Computed values

HSE06 run on VNbW2O10 (P4mm), neutral O vacancy (next to 1 Nb and 1 W), 28-atom cell, from the pure elements (remark: doubtful: it includes the strain energy of another functional's geometry) finished: formation energy = 5.70 eV
r2SCAN+D4 run on ordered In0.75Al0.25P0.625As0.375 (P1, no. 1), neutral In vacancy (site 2 of 6), supercell size: 32 atoms, reference: pure elements (remark: doubtful: it includes the strain energy of another functional's geometry) finished: formation energy = 4.41 eV
PBEsol run on Ba8Au5Ag (I-4), neutral Ag-on-Au antisite (site 1 of 2), 28-atom cell, from the pure elements finished: formation energy = 1.01 eV
PBEsol run on Ir7V (Fm-3m, no. 225), neutral Ir vacancy (next to 10 Ir and 2 V), 32-atom supercell, Ir-rich conditions finished: formation energy = 2.71 eV
LAK run on Sn5Ge7 (P3m1, no. 156), neutral Ge vacancy (site 7 of 7), 36-atom supercell, Sn-rich conditions (remark: doubtful: it includes the strain energy of another functional's geometry) finished: formation energy = 1.82 eV
HSE06 run on AgPd12Y3 (P4/mmm, no. 123), neutral Pd vacancy (site 1 of 5), supercell size: 32 atoms, reference: pure elements (remark: doubtful: it includes the strain energy of another functional's geometry) finished: formation energy = 1.87 eV
GAM run on SnGe14C (P3m1, no. 156), neutral Sn vacancy, supercell size: 64 atoms, reference: pure elements (remark: doubtful: it includes the strain energy of another functional's geometry) finished: formation energy = 0.15 eV
SevenNet-0 (machine-learned potential) run on BaHSI (P63mc, no. 186), neutral S vacancy, supercell size: 32 atoms, reference: pure elements finished: formation energy = 2.05 eV